DFT results

| Crystal | Symmetry | System | Functional | Remark | Isotropic ⁹¹Zr hyperfine coupling a [MHz] |
|---|---|---|---|---|---|
| monoclinic zirconium(IV) oxide | P21/c | Sr–Ta complex (Sr_Zr–Ta_Zr), charge 0, spin 1/2, about C1 symmetry, nucleus: Zr with 7 O at 2.04 to 2.24 Å, 3.13 Å from the atom with the most spin | PBEsol on HSE06 geometries | this charge is never the stable one; the isotropic part is numerically unsure by about 3 MHz; the isotropic part lacks core polarization | 4.43 |
| hafnium zirconate | Pc | Al–Sc complex (Al_Zr–Sc_Hf), polar orthorhombic phase, Hf and Zr in alternate (001) planes, charge -1, spin 1/2, about C1 symmetry, nucleus: Zr with 7 O at 2.01 to 2.41 Å, 2.41 Å from the atom with the most spin | DD-PBE0 on HSE06 geometries | this charge is never the stable one; the isotropic part is numerically unsure by about 3 MHz; the isotropic part lacks core polarization | 6.58 |